Simulation summary

Compound & Space group & Functional & Remark & Result \\
\hline
Sr3MgSi2O8 & C2/c & r2SCAN meta-GGA & - & high-frequency edge of the phonon DOS 1073 cm-1; first moment of the normalized phonon density of states 395 cm-1; Debye temperature from the mean lattice vibrational frequency 758 K; largest gap in the vibrational density of states (VDOS) 289 cm-1; ZPE 73.5 meV per atom; specific heat c$_{v}$ at 298 K 0.542 J/(g K) \\
Ba3MgPtO6 & R-3c & r2SCAN meta-GGA & - & high-frequency edge of the phonon DOS 618 cm-1; highest LO phonon frequency at Γ 618 cm-1; first moment of the normalized phonon density of states 282 cm-1; Debye temperature from the mean lattice vibrational frequency 542 K; largest gap in the vibrational density of states (VDOS) 40 cm-1; ZPE 52.5 meV per atom \\
SrCuInTe3 & P21/m & r²SCAN+rVV10 & may be too low, without LO-TO splitting & high-frequency edge of the phonon DOS 179 cm-1 \\
double perovskite Sr$_{2}$ZnMoO$_{6}$ & I4/m & r2SCAN meta-GGA & - & high-frequency edge of the phonon DOS 813 cm-1 \\
Sr2SiO3Cl2 & I4/m & r2SCAN meta-GGA & - & high-frequency edge of the phonon DOS 1064 cm-1; highest LO phonon frequency at Γ 1064 cm-1; first moment of the normalized phonon density of states 322 cm-1; Debye temperature from the mean lattice vibrational frequency 618 K; largest gap in the vibrational density of states (VDOS) 155 cm-1; ZPE 59.9 meV per atom \\
tetragonal Sr$_{3}$AlO$_{4}$F & I4/mcm & r2SCAN meta-GGA & - & high-frequency edge of the phonon DOS 824 cm-1; highest LO phonon frequency at Γ 824 cm-1; first moment of the normalized phonon density of states 299 cm-1; Debye temperature from the mean lattice vibrational frequency 574 K; largest gap in the vibrational density of states (VDOS) 191 cm-1; ZPE 55.6 meV per atom \\
orthorhombic CuCo$_{3}$Sn$_{2}$S$_{8}$ & Imm2 & r2SCAN meta-GGA & may be too low, without LO-TO splitting & high-frequency edge of the phonon DOS 398 cm-1 \\
monoclinic CrSbSe$_{4}$ & C2/m & r²SCAN+rVV10 & - & high-frequency edge of the phonon DOS 285 cm-1; first moment of the normalized phonon density of states 155 cm-1; Debye temperature from the mean lattice vibrational frequency 298 K; largest gap in the vibrational density of states (VDOS) 0 cm-1; ZPE 28.9 meV per atom; specific heat c$_{v}$ at 298 K 0.290 J/(g K) \\
CaV4O9 & P4/n & r²SCAN+U & - & high-frequency edge of the phonon DOS 1075 cm-1; highest LO phonon frequency at Γ 1071 cm-1; first moment of the normalized phonon density of states 406 cm-1; Debye temperature from the mean lattice vibrational frequency 779 K; largest gap in the vibrational density of states (VDOS) 250 cm-1; ZPE 75.5 meV per atom \\
tetragonal Cu$_{2}$ZrSb$_{2}$O$_{4}$Se$_{2}$ & I4/mmm & r2SCAN meta-GGA & has imaginary modes; may be too low, without LO-TO splitting & high-frequency edge of the phonon DOS 613 cm-1 \\
Cs4BiSbCl12 & I41/amd & r²SCAN+rVV10 & - & high-frequency edge of the phonon DOS 341 cm-1; highest LO phonon frequency at Γ 340 cm-1; first moment of the normalized phonon density of states 129 cm-1; Debye temperature from the mean lattice vibrational frequency 247 K; largest gap in the vibrational density of states (VDOS) 30 cm-1; ZPE 24.0 meV per atom \\
monoclinic Sc$_{4}$Se$_{5}$S & C2/m & r2SCAN meta-GGA & may be too low, without LO-TO splitting & high-frequency edge of the phonon DOS 324 cm-1 \\
trigonal Ca$_{3}$SeS$_{2}$ & P$\bar{3}$m1 & r2SCAN meta-GGA & - & high-frequency edge of the phonon DOS 333 cm-1; highest LO phonon frequency at Γ 333 cm-1; first moment of the normalized phonon density of states 184 cm-1; Debye temperature from the mean lattice vibrational frequency 353 K; largest gap in the vibrational density of states (VDOS) 0 cm-1; ZPE 34.2 meV per atom \\
tetragonal Na$_{5}$Dy$_{4}$Si$_{4}$O$_{16}$F & I$\bar{4}$ & r2SCAN meta-GGA & - & high-frequency edge of the phonon DOS 1042 cm-1; highest LO phonon frequency at Γ 1039 cm-1; first moment of the normalized phonon density of states 388 cm-1; Debye temperature from the mean lattice vibrational frequency 745 K; largest gap in the vibrational density of states (VDOS) 284 cm-1; ZPE 72.2 meV per atom \\
monoclinic La$_{5}$Pt$_{2}$O$_{12}$ & C2/m & r2SCAN meta-GGA & may be too low, without LO-TO splitting & high-frequency edge of the phonon DOS 639 cm-1 \\
cubic Ni$_{20}$Ga$_{3}$B$_{6}$ & Fm$\bar{3}$m & r2SCAN meta-GGA & - & high-frequency edge of the phonon DOS 579 cm-1; first moment of the normalized phonon density of states 274 cm-1; Debye temperature from the mean lattice vibrational frequency 525 K; largest gap in the vibrational density of states (VDOS) 166 cm-1; ZPE 50.9 meV per atom; specific heat c$_{v}$ at 298 K 0.424 J/(g K) \\